DFT results

When ordered AlTe0.25S0.75 in Pm-3m is calculated with PET-OMat-S (machine-learned potential) (remark: doubtful: the cell and its end members may not have kept one structure), the energy relative to the composition-weighted average of AlTe and AlS in their Fm-3m forms is 91.44 meV/atom.